{"compound": "BiMgRh", "space_group": "#216", "method": "r2SCAN", "400–700 nm absorption cross section per volume of a sphere in water in the small-particle limit [μm²/μm³]": 28, "700–1350 nm absorption cross section per volume of a sphere in water in the small-particle limit [μm²/μm³]": 8.5}
{"compound": "Ca5PdIn4", "space_group": "P4/mmm", "method": "r2SCAN", "400–700 nm absorption cross section per volume of a sphere in water in the small-particle limit [μm²/μm³]": 29, "700–1350 nm absorption cross section per volume of a sphere in water in the small-particle limit [μm²/μm³]": 5.7}
{"compound": "Sc4RhGa12", "space_group": "Im-3m", "method": "r2SCAN", "400–700 nm absorption cross section per volume of a sphere in water in the small-particle limit [μm²/μm³]": 13, "700–1350 nm absorption cross section per volume of a sphere in water in the small-particle limit [μm²/μm³]": 3.9}
{"compound": "La6SeBr8", "space_group": "R-3", "method": "r2SCAN+rVV10", "400–700 nm absorption cross section per volume of a sphere in water in the small-particle limit [μm²/μm³]": 39, "700–1350 nm absorption cross section per volume of a sphere in water in the small-particle limit [μm²/μm³]": 16}
{"compound": "MgRhSi", "space_group": "#129", "method": "r2SCAN", "400–700 nm absorption cross section per volume of a sphere in water in the small-particle limit [μm²/μm³]": 21, "700–1350 nm absorption cross section per volume of a sphere in water in the small-particle limit [μm²/μm³]": 7.3}
{"compound": "B₆Mo₂Ta₃", "space_group": "#65", "method": "r2SCAN", "400–700 nm absorption cross section per volume of a sphere in water in the small-particle limit [μm²/μm³]": 15, "700–1350 nm absorption cross section per volume of a sphere in water in the small-particle limit [μm²/μm³]": 4.5}
{"compound": "Au₄Bi₂Sr₃", "space_group": "#12", "method": "r2SCAN+rVV10", "400–700 nm absorption cross section per volume of a sphere in water in the small-particle limit [μm²/μm³]": 19, "700–1350 nm absorption cross section per volume of a sphere in water in the small-particle limit [μm²/μm³]": 6.2}
{"compound": "Ge₂Mg₂Ni", "space_group": "#12", "method": "r2SCAN", "400–700 nm absorption cross section per volume of a sphere in water in the small-particle limit [μm²/μm³]": 12, "700–1350 nm absorption cross section per volume of a sphere in water in the small-particle limit [μm²/μm³]": 7.0}
{"compound": "B₆Nb₂Ti₂V", "space_group": "#65", "method": "r2SCAN", "400–700 nm absorption cross section per volume of a sphere in water in the small-particle limit [μm²/μm³]": 13, "700–1350 nm absorption cross section per volume of a sphere in water in the small-particle limit [μm²/μm³]": 5.2}
{"compound": "As₃Ba₂Pt₄Zn", "space_group": "#115", "method": "r2SCAN", "400–700 nm absorption cross section per volume of a sphere in water in the small-particle limit [μm²/μm³]": 20, "700–1350 nm absorption cross section per volume of a sphere in water in the small-particle limit [μm²/μm³]": 7.9}
{"compound": "SrMgZn2Ga", "space_group": "Imm2", "method": "r2SCAN", "400–700 nm absorption cross section per volume of a sphere in water in the small-particle limit [μm²/μm³]": 20, "700–1350 nm absorption cross section per volume of a sphere in water in the small-particle limit [μm²/μm³]": 6.3}
{"compound": "GeRuSm", "space_group": "#62", "method": "r2SCAN", "400–700 nm absorption cross section per volume of a sphere in water in the small-particle limit [μm²/μm³]": 13, "700–1350 nm absorption cross section per volume of a sphere in water in the small-particle limit [μm²/μm³]": 4.9}
{"compound": "Ga₃YZr", "space_group": "#63", "method": "r2SCAN", "400–700 nm absorption cross section per volume of a sphere in water in the small-particle limit [μm²/μm³]": 15, "700–1350 nm absorption cross section per volume of a sphere in water in the small-particle limit [μm²/μm³]": 6.3}
{"compound": "GaLa₃O", "space_group": "#221", "method": "r2SCAN+rVV10", "400–700 nm absorption cross section per volume of a sphere in water in the small-particle limit [μm²/μm³]": 22, "700–1350 nm absorption cross section per volume of a sphere in water in the small-particle limit [μm²/μm³]": 4.8}
{"compound": "V2MnCo9", "space_group": "P4/mmm", "method": "r2SCAN", "400–700 nm absorption cross section per volume of a sphere in water in the small-particle limit [μm²/μm³]": 9.8, "700–1350 nm absorption cross section per volume of a sphere in water in the small-particle limit [μm²/μm³]": 3.1}
{"compound": "Ca₂Ga₃Si", "space_group": "#8", "method": "r2SCAN", "400–700 nm absorption cross section per volume of a sphere in water in the small-particle limit [μm²/μm³]": 11, "700–1350 nm absorption cross section per volume of a sphere in water in the small-particle limit [μm²/μm³]": 5.6}
{"compound": "ordered LaAgSn₀.₅Si₀.₅", "space_group": "#156", "method": "r2SCAN", "400–700 nm absorption cross section per volume of a sphere in water in the small-particle limit [μm²/μm³]": 17, "700–1350 nm absorption cross section per volume of a sphere in water in the small-particle limit [μm²/μm³]": 3.0}
{"compound": "Al₂Ca₄Sn₅", "space_group": "#10", "method": "r2SCAN", "400–700 nm absorption cross section per volume of a sphere in water in the small-particle limit [μm²/μm³]": 13, "700–1350 nm absorption cross section per volume of a sphere in water in the small-particle limit [μm²/μm³]": 6.7}
{"compound": "N₃SZr₄", "space_group": "#194", "method": "r2SCAN", "400–700 nm absorption cross section per volume of a sphere in water in the small-particle limit [μm²/μm³]": 28, "700–1350 nm absorption cross section per volume of a sphere in water in the small-particle limit [μm²/μm³]": 3.2}
{"compound": "AlPdRhSc", "space_group": "#216", "method": "r2SCAN", "400–700 nm absorption cross section per volume of a sphere in water in the small-particle limit [μm²/μm³]": 21, "700–1350 nm absorption cross section per volume of a sphere in water in the small-particle limit [μm²/μm³]": 7.5}
{"compound": "B₃NbSc", "space_group": "#63", "method": "r2SCAN", "400–700 nm absorption cross section per volume of a sphere in water in the small-particle limit [μm²/μm³]": 13, "700–1350 nm absorption cross section per volume of a sphere in water in the small-particle limit [μm²/μm³]": 6.9}
{"compound": "Ga₂La₈Pd", "space_group": "#12", "method": "r2SCAN", "400–700 nm absorption cross section per volume of a sphere in water in the small-particle limit [μm²/μm³]": 16, "700–1350 nm absorption cross section per volume of a sphere in water in the small-particle limit [μm²/μm³]": 4.0}
{"compound": "CoRh₂Zn", "space_group": "#225", "method": "r2SCAN", "400–700 nm absorption cross section per volume of a sphere in water in the small-particle limit [μm²/μm³]": 13, "700–1350 nm absorption cross section per volume of a sphere in water in the small-particle limit [μm²/μm³]": 3.2}
{"compound": "Ag₄F₄S", "space_group": "#12", "method": "r2SCAN", "400–700 nm absorption cross section per volume of a sphere in water in the small-particle limit [μm²/μm³]": 27, "700–1350 nm absorption cross section per volume of a sphere in water in the small-particle limit [μm²/μm³]": 20}